Calculated properties

optB88-vdW gives Li2InGaSe4 (Pm) (remark: doubtful: it includes the strain energy of another functional's geometry) an energy relative to the composition-weighted average of LiInSe2 and LiGaSe2 in their R3m forms of 1.306 meV atom⁻¹.